Simulation summary

HSE06 hybrid DFT gives digold trioxide in Fdd2 a computed minimum vertical gap between the valence and conduction bands of 2.81 eV.